Simulation summary

crystal & symmetry & system & theory & remark & E$_{surf}$ [J/m2] \\
\hline
ScPtGaAl (010) & Cmc2$_1$ & d$_{slab}$ = 9.7 Å & DFT-PBEsol & - & 1.56 \\
HfZrCoAs (001) & P2$_1$/m & d$_{slab}$ = 14.0 Å & PET-OMat-S (machine-learned potential) & - & 1.43 \\
ZrNb2Mo & P4/mmm & (110) surface, 9.1 Å film & DFT (LDA) & doubtful: it includes the strain energy of another functional's geometry & 2.32 \\
AuCuF$_6$ (110) & P2$_1$/c & d$_{slab}$ = 8.6 Å & OFR2 & doubtful: it includes the strain energy of another functional's geometry & 0.56 \\
In$_2$PAs (100) & Pmn2$_1$ & d$_{slab}$ = 6.3 Å & DFT-r2SCAN & - & 0.70 \\
Y$_2$PdGe (110) & P2$_1$/m & d$_{slab}$ = 10.0 Å & DFT (LDA) & doubtful: it includes the strain energy of another functional's geometry & 1.67 \\
Ti$_2$Ni$_3$Si$_4$ (110) & Cmce & d$_{slab}$ = 9.4 Å & r²SCAN+rVV10 & - & 2.21 \\
Ta$_2$NbW$_3$Mo$_6$ (001) & Immm & d$_{slab}$ = 20.1 Å & DFT-r2SCAN & - & 3.15 \\
La4AuAg2Ga & R-3m & (10-10) surface, 6.1 Å film & PET-OMAD-S (machine-learned potential) & - & 0.82 \\
TaNbPd (100) & P4/nmm & d$_{slab}$ = 4.9 Å & DFT-HSE06 & doubtful: it includes the strain energy of another functional's geometry & 2.60 \\
RuPt$_2$Au (11$\bar{2}$0) & R$\bar{3}$m & d$_{slab}$ = 6.9 Å & SOGGA & doubtful: it includes the strain energy of another functional's geometry & 2.41 \\
Hf$_2$PdH$_2$ (101) & I4/mmm & d$_{slab}$ = 6.1 Å & DFT-HSE06 & doubtful: it includes the strain energy of another functional's geometry & 1.90 \\
HfPdAgAl (110) & F$\bar{4}$3m & d$_{slab}$ = 9.1 Å & optB86b-vdW & doubtful: it includes the strain energy of another functional's geometry & 1.63 \\
MgLaAu2Zn2 (11-20) & P-3m1 & 6.7 Å thick film & vdW-DF3-opt1 & doubtful: it includes the strain energy of another functional's geometry & 1.18 \\
MgYPt$_2$Si$_2$ (11$\bar{2}$0) & P$\bar{3}$m1 & d$_{slab}$ = 8.4 Å & r²SCAN+SOC & - & 1.51 \\
YSc2N3 & P4/nmm & (100) surface, 9.8 Å film & MACE-MPA-0 (machine-learned potential) & - & 2.03 \\